Computed values

SiO2 on strained Si0.5Ge0.5(001), lattice-matched in-plane to Si, Si dangling bond (backed by two Si and one Ge, a centre of the Pb family) near the interface, 0.9 Å into the Si0.5Ge0.5 from interface 1, total charge 0, reaction: Si-F + H2O → Si-OH + HF; HSE06 (remark: one path at one site in one model; not checked against measurements); transition-state energy E_TS referenced to the isolated neutral passivated dangling bond and H2O(g) 1.08 eV; E_FS relative to isolated neutral passivated site + H2O(g) 0.11 eV
a Ga dangling bond (backed by three N) near the interface of SiO2 on the polar faces of Al0.25Ga0.75N, 0.6 Å into the Al0.25Ga0.75N from interface 1, the metal face, (0001), of Al0.25Ga0.75N against SiO2, total charge 0, reaction: among the atoms of Ga-H + H2O, a step that breaks Ga-H, Ga-O and O-H and forms Al-O, Ga-O and H-H; RPBE (remark: one path at one site in one model; a more direct path may be much lower; may include a change elsewhere in the stack; not checked against measurements); transition-state energy E_TS referenced to the isolated neutral passivated dangling bond and H2O(g) 0.52 eV
•Si≡(Ge,O,Si) dangling bond near the interface of the HfO2/SiO2/Si0.5Ge0.5(001) stack with the Si0.5Ge0.5 strained to Si, 0.4 Å into the Si0.5Ge0.5 from interface 4, the lower (001) face of Si0.5Ge0.5 against SiO2, total charge 0, reaction: Si-H + H2O → Si-OH + H2; HISS (remark: one path at one site in one model; not checked against measurements); transition-state energy E_TS referenced to the isolated neutral passivated dangling bond and H2O(g) 1.29 eV
C DB with three Si nearest neighbours near the interface of SiO2/4H-SiC, polar faces, 0.8 Å into the 4H-SiC from interface 2, the C face, (000-1), of 4H-SiC against SiO2, total charge 0, reaction: C-H + H2O → C-OH + H2; r²SCAN+rVV10 (remark: one path at one site in one model; a lower spin state wasn't relaxed; not checked against measurements); transition-state energy E_TS referenced to the isolated neutral passivated dangling bond and H2O(g) 5.41 eV